At the r2SCAN molecular dynamics level, the recoil ejection of TiO from the surface of initially bare TiN(100), then modified (N replaced by 2 O: 8.4 per nm²) (kick along the outward normal to the group TiO as a whole with ligands that it shared with its neighbours, which has 1 Ti-N, 3 Ti-O and 2 O-Ti bonds to the surface and whose Ti lies 2.55 Å below the highest atom, 0.71 nm² cell at 0 K, one trajectory after a recoil of 12.57 eV) shows a magnetic moment within the TiO's atomic spheres (at 99.55 fs) of 1.20 μB, a magnetic moment within the TiO's atomic spheres (at 127.61 fs) of 1.18 μB, a magnetic moment within the TiO's atomic spheres (at 155.68 fs) of 1.16 μB and a magnetic moment within the TiO's atomic spheres (at 189.37 fs) of 1.16 μB.